Simulation summary

gas-phase reaction Se(OiPr)2 → Se(OiPr) + OiPr | PBE0-D3(BJ) | Se-O distance to the leaving ligand in the reactant: 1.777 Å | total Wiberg-Mayer bond order to the leaving ligand: 0.88 | relaxed force constant of the bond that breaks: 349 N/m | Bader charge on the leaving ligand in the reactant: -0.48 e | electronic dissociation energy to unrelaxed fragments: 253 kJ/mol
gas-phase reaction Se(OH)2 → Se(OH) + OH | PBE0-D3(BJ) | Se-O distance to the leaving ligand in the reactant: 1.783 Å | total Wiberg-Mayer bond order to the leaving ligand: 0.90 | relaxed force constant of the bond that breaks: 369 N/m | Bader charge on the leaving ligand in the reactant: -0.49 e | electronic dissociation energy to unrelaxed fragments: 294 kJ/mol
gas-phase reaction SeCl(OSiMe3) → SeCl + OSiMe3 | PBE0-D3(BJ) | Se-O distance to the leaving ligand in the reactant: 1.762 Å | total Wiberg-Mayer bond order to the leaving ligand: 0.92 | relaxed force constant of the bond that breaks: 383 N/m | Bader charge on the leaving ligand in the reactant: -0.45 e | electronic dissociation energy to unrelaxed fragments: 290 kJ/mol